Simulation summary

Formula & System & Method & Remark & Result \\
\hline
bare Mo(110) & surface Mo atom (bonded to H and 10 Mo, and to Si of the adsorbate; level with the adsorbate-free surface's top heavy atom; one of 3 alike) beside reacted SiH3(NMe2) (split into C2H6NSi (on Mo) and 3 × H (on Mo)), coverage 0.89 per nm² & PBEsol ΔSCF on r2SCAN+rVV10 geometries & its lab check passed, but had no case like this; other products may be lower & binding energy of the Mo 3d5/2 photoemission line (zero at the Fermi level, calibrated using one measured line) 227.64 eV; XPS chemical shift of Mo 3d5/2 from the substrate component -0.26 eV \\
bixbyite Y$_{2}$O$_{3}$(111) fluorinated to 3.1 bridge-bonded F atoms nm⁻² & Mo atom (in ClMoO2; bonded to 2 O and Cl, and to O of the surface) of reacted MoO2Cl2 (split into ClMoO2 (on O and Y) and Cl (on Y)), adsorption density 0.52 nm⁻² & PBEsol ΔSCF on r2SCAN+rVV10 geometries & its lab check passed, but had no case like this; its calibration, in a metal, may not carry over; other products may be lower; less sure, as electrons probably drifted into a level that the hole pulls down; functionals disagree widely; less sure for a transition metal in a compound & Mo 3d5/2 BE (vs. E$_{vac}$ of the adsorbate-free surface, one-point calibration to experiment) 236.93 eV \\
low-cristobalite SiO$_{2}$ (101) facet carrying trimethylsilyloxy groups at 2.4/nm² and OH at 2.4/nm² & Mo atom (bonded to 5 Cl, and to O of the surface) of intact adsorbed MoCl5, adsorption density 0.61 nm⁻² & r2SCAN ΔSCF on r2SCAN+rVV10 geometries & its lab check passed, but had no case like this; one of several forms of this termination; its calibration, in a metal, may not carry over; less sure, as electrons probably drifted into a level that the hole pulls down; about the mean of a spin-split line; functionals disagree widely; less sure for a transition metal in a compound & Mo 3d5/2 BE (vs. E$_{vac}$ of the adsorbate-free surface, one-point calibration to experiment) 237.30 eV \\
amorphous Al2O3 between Mo(110) electrodes with 6.2 more O per nm² & Mo atom (bonded to 3 O at 2.18 to 2.40 Å and 7 Mo at 2.63 to 3.29 Å; 3.1 Å from the defect's centre; in the electrode's outer plane) at La on Mo's site (0.6 Å outside the electrode's outer plane) in a stack & LAK ΔSCF on r2SCAN geometries & atoms' shifts narrowly missed their lab check; one small model of the interface; the stack has a lower, rebuilt form & Mo 3d5/2 CEBE (zero at E$_{F}$, scale calibrated to one measured line) 228.12 eV; Mo 3d XPS peak shift on the binding-energy scale, measured from the mean position inside the defect-free electrode 0.01 eV \\
bare TiSi$_{2}$ (001) substrate (C54 phase) & Mo atom (bonded to 6 C) of intact adsorbed Mo(CO)6, adsorption density 0.64 nm⁻² & RPBE ΔSCF on r2SCAN+rVV10 geometries & its lab check passed, but had no case like this; the thin slab distorts; the surface is metastable, as it has a lower form; its calibration, in a metal, may not carry over; at best metastable, as a reacted form is lower; less sure for a transition metal in a compound & binding energy of the Mo 3d5/2 photoemission line (zero at the Fermi level, calibrated using one measured line) 227.98 eV \\
hydroxyl-terminated monoclinic HfO$_{2}$ ($\bar{1}$11) (terminal OH: 2.3 nm⁻², bridging OH: 2.3 nm⁻², H$_{2}$O: 2.3 nm⁻²) & Mo atom (bonded to 6 C) of intact adsorbed Mo(CO)6, adsorption density 0.76 nm⁻² & PBEsol ΔSCF on r2SCAN+rVV10 geometries & its lab check passed, but had no case like this; its calibration, in a metal, may not carry over; less sure for a transition metal in a compound & Mo 3d5/2 BE (vs. E$_{vac}$ of the adsorbate-free surface, one-point calibration to experiment) 234.28 eV \\